Computed values

r²SCAN+rVV10 gives Mg<sub>2</sub>SnSb<sub>2</sub> (P-3m1) an E<sub>form</sub> of -0.28 eV atom⁻¹.
DFT (r2SCAN) predicts that CsCaLu(CN<sub>2</sub>)F<sub>4</sub> (Pnma) has an E<sub>form</sub> of -2.72 eV atom⁻¹.
r²SCAN+rVV10 predicts that AgCdScI<sub>6</sub> (P1) has an E<sub>form</sub> of -0.91 eV atom⁻¹.
r²SCAN+rVV10 gives Pb<sub>2</sub>O(CO<sub>3</sub>) (P2<sub>1</sub>2<sub>1</sub>2<sub>1</sub>) an E<sub>form</sub> of -1.48 eV atom⁻¹. Experimentally, Pb2O(CO3) (P212121) has a formation enthalpy of -920.5 kJ/mol (298 K).
DFT (PBE) predicts that LaBeSi (P-6m2) has an E<sub>form</sub> of -0.55 eV atom⁻¹.
r²SCAN+rVV10 gives Cs<sub>3</sub>SbSe<sub>4</sub> (R3c) an E<sub>form</sub> of -1.06 eV atom⁻¹.
r²SCAN+rVV10 gives RbIrS2 (R-3m) an E<sub>form</sub> of -0.85 eV atom⁻¹.
HSE06+D3 gives BaSi<sub>4</sub>H<sub>2</sub> (P-3m1) an E<sub>form</sub> of -0.06 eV atom⁻¹.
DFT (r2SCAN) gives ZnSc<sub>2</sub>S<sub>4</sub> (Fd-3m) an E<sub>form</sub> of -1.85 eV atom⁻¹.
DFT (PBEsol) gives HfP (Fm-3m) an E<sub>form</sub> of -1.30 eV atom⁻¹.
DFT (r2SCAN) gives Y<sub>2</sub>RuSi<sub>2</sub> (C2/m) an E<sub>form</sub> of -0.92 eV atom⁻¹.
DFT (PBEsol) predicts that MgPd<sub>3</sub>In<sub>2</sub> (P6/mmm) has an E<sub>form</sub> of -0.53 eV atom⁻¹.
r²SCAN+rVV10 gives AsTeI (R3m) an E<sub>form</sub> of -0.12 eV atom⁻¹.
DFT (r2SCAN) predicts that LiZr<sub>2</sub>MoIn<sub>2</sub> (P4/mmm) has an E<sub>form</sub> of -0.27 eV atom⁻¹.
DFT (r2SCAN) gives La<sub>2</sub>NiPdI (Cm) an E<sub>form</sub> of -0.90 eV atom⁻¹.
r²SCAN+rVV10 predicts that CsYO<sub>2</sub> (P6<sub>3</sub>/mmc) has an E<sub>form</sub> of -2.97 eV atom⁻¹.
DFT (r2SCAN) gives LiGaTiS<sub>4</sub> (I-4) an E<sub>form</sub> of -1.20 eV atom⁻¹.
r²SCAN+rVV10 gives NaSn (P4/mmm) an E<sub>form</sub> of -0.22 eV atom⁻¹. Experiment gives NaSn (I41/acd) a formation enthalpy of -12 kcal/mol, or -0.26 eV/atom (298 K).
DFT (PBEsol) predicts that BaPt<sub>2</sub>P<sub>2</sub> (I4/mmm) has an E<sub>form</sub> of -0.78 eV atom⁻¹.
DFT (r2SCAN) gives ZrTi2O3 (P-62m) an E<sub>form</sub> of -2.79 eV atom⁻¹.
DFT (PBEsol) predicts that YB<sub>5</sub>C (P4mm) has an E<sub>form</sub> of -0.19 eV atom⁻¹.
DFT (r2SCAN) predicts that AgHg<sub>2</sub>SbBr<sub>2</sub> (I-42d) has an E<sub>form</sub> of -0.29 eV atom⁻¹.
DFT (PBE) gives Ca<sub>2</sub>YbGa<sub>2</sub>H<sub>2</sub> (I4/mmm) an E<sub>form</sub> of -0.50 eV atom⁻¹.
DFT (r2SCAN) gives NaLa<sub>3</sub>I<sub>4</sub> (P-3m1) an E<sub>form</sub> of -1.27 eV atom⁻¹.
DFT (r2SCAN) gives Ra2MoO5 (Pna21) an E<sub>form</sub> of -2.74 eV atom⁻¹.
DFT (r2SCAN) predicts that LuY<sub>4</sub>In<sub>3</sub> (P-31m) has an E<sub>form</sub> of -0.53 eV atom⁻¹.
r²SCAN+rVV10 predicts that Cs<sub>3</sub>MgI<sub>4</sub>Br (I4/mcm) has an E<sub>form</sub> of -1.67 eV atom⁻¹.
r²SCAN+rVV10 gives RbSbO<sub>2</sub> (C2/c) an E<sub>form</sub> of -1.67 eV atom⁻¹.
r²SCAN+rVV10 gives ε-InSe an E<sub>form</sub> of -0.65 eV atom⁻¹. In experiments on InSe (phase not stated), the formation enthalpy is -28.2 kcal/mol (298 K, combustion calorimetry).
DFT (r2SCAN) predicts that damiaoite (PtIn<sub>2</sub>) has an E<sub>form</sub> of -0.61 eV atom⁻¹.
DFT (r2SCAN) predicts that ordered Mg<sub>0.5</sub>Hg<sub>0.5</sub>Pd (P4/mmm) has an E<sub>form</sub> of -0.48 eV atom⁻¹.
r²SCAN+rVV10 gives ordered Ga<sub>0.5</sub>Al<sub>0.5</sub>Cl<sub>2</sub> (Pnna) an E<sub>form</sub> of -1.52 eV atom⁻¹.